Simulation summary

2D heterostructure MoTe2/MoSe2 by HSE06 with r2SCAN's spin-orbit shift => calculated Eg(MoSe2) 1.79 eV, calculated Eg(MoTe2) 1.37 eV